DFT-PBEsol gives the neutral point defect V_Si in Sc3Si2 (P4/mbm) (supercell size: 30 atoms) a density of states within about 0.4 eV of the Fermi level of 0.970 states/eV per atom. SG4 predicts that Zr2Se3 (R-3) has a density of states within about 0.4 eV of the Fermi level of 0.487 states/eV per atom.